Formula, Symmetry, System, Theory, Remark, Result, expt.
In8Pd6Sc, R-3, -, r2SCAN, -, E_f -0.61 eV per atom, -
gamma-O2Se, Pmc2_1, -, r2SCAN+rVV10, -, ρ 4.42 g/cm3; ΔE vs. competing phases -193 meV/atom; cohesive energy 3.55 eV per atom, "O2Se (selenolite, tetragonal, P42/mbc): density = 4.161 g/cm³ (299 K, X-ray diffraction)"
Mg2Te3Zn, Cc, -, "AMSET without the carriers' screening of phonons (r2SCAN's bands fitted to HSE06's, with spin-orbit coupling)", -, fraction of hole scattering due to polar phonons in the pure crystal at 900 K 91 %; AMSET peak σS² along the most favorable axis divided by σS² along the least favorable axis at equal p-type doping and 900 K 1.2; AMSET best-axis power factor S²σ at optimal hole doping at 900 K 11.3 μW/(cm K²); p-type conductivity at p = 10¹⁹ cm⁻³ and 900 K (AMSET) 13 S/cm; AMSET carrier mobility at a p-type doping level of 10¹⁹ cm⁻³ and T = 900 K 8 cm² V⁻¹ s⁻¹, -
Ga2Li2S6Si, Fdd2, -, r2SCAN+rVV10, -, volume 20.9 Å^3/atom, -
CsHgS3Tm, Cmcm, -, r2SCAN+rVV10, -, E_f -1.53 eV per atom, -
As2CsTe4, P-1, (11-1) surface, r2SCAN+rVV10, -, surface energy 0.21 J m-2, -
TaV2C, Cmcm, -, r2SCAN, -, volume 11.8 Å^3/atom, -
chalcopyrite CuGaTe2, -, -, Boltzmann equation in the hybrid HSE06, -, "coherence (tunnelling) conductivity normalised to total κ_L at room temperature (HSE06 + BTE) 1.30 %; lattice thermal conductivity anisotropy ratio κ_max/κ_min at room temperature (BTE, HSE06) 1.05; lowest principal lattice thermal conductivity κ_lat at room temperature with the HSE06 hybrid functional 9.80 W/m-K; average phonon linewidth as a percentage of frequency at room temperature from a BTE calculation at the HSE06 level 1.06 %; HSE06-BTE ⟨κ_l⟩ at room temperature 9.93 W/m-K", thermal conductivity = 0.064 W/(cm K) (chalcopyrite)
C3CoN3Sr3, P6_3/m, -, HSE06, -, calculated band gap 1.69 eV, -
stannite-type Ag2FeS4Sn, -, -, r2SCAN, without scattering by spins, "BTE-calculated LTC along the a axis at room temperature using r2SCAN 1.59 W/m-K; lattice thermal cond. κ_latt ∥ b (T = 300 K, r2SCAN, Boltzmann eq.) 1.59 W/m-K; κ_L,c(300 K) from DFT (r2SCAN) + phonon BTE 0.94 W/m-K; Tr(κ_L)/3 of the isotopically pure material at room temperature (BTE, r2SCAN functional) 1.38 W/m-K; lattice contribution to the thermal conductivity at room temperature, maximized over direction (Boltzmann equation, r2SCAN functional) 1.59 W/m-K", -
CuO6SrTe2, C2/c, -, r2SCAN+U, without scattering by spins, "κ_L along a at room temperature (BTE, r2SCAN+U) 1.77 W/m-K; κ_lat,b (300 K, BTE, r²SCAN+U) 3.19 W/m-K; κ_ph ∥ c (300 K, BTE, r2SCAN with Hubbard U) 2.22 W/m-K; lattice thermal conductivity along the most conductive direction at room temperature (BTE, r2SCAN+U) 3.19 W/m-K; r2SCAN+U BTE mean phonon thermal conductivity at room temperature neglecting phonon-isotope scattering 2.41 W/m-K", -
Pb4Hf3TiO12, Pm, -, "r2SCANh, of the electrons alone, at long wavelengths", -, linear birefringence 0.055; refractive index 2.298, -
AgAl2CuTe4, I-4, -, r2SCAN+rVV10, -, E_f -0.39 eV per atom, -
chalcopyrite As2SiZn, I-42d, "donors: 5, acceptors: 5, bias: 0.6", "HSE06 with spin-orbit coupling, on the junction's k-mesh", -, calculated junction material's electronic gap including spin–orbit effects 1.70 eV, -
SbSc3Te2, Immm, -, "r2SCAN+rVV10, for the best-conducting or the mean polarisation", above a zero of ε1 at 1.35 eV that is too damped to count, ħω_p of the lowest plasmon (most conductive polarisation or polarisation average) 16.41 eV, -
beta-Al2O5Ti, Cmcm, -, "r2SCAN, from the elastic constants", -, compressional wave speed in the polycrystal 9.59 km/s; v_t (polycrystal) 5.31 km/s; Debye temperature θ_D calculated from elastic constants 811 K, -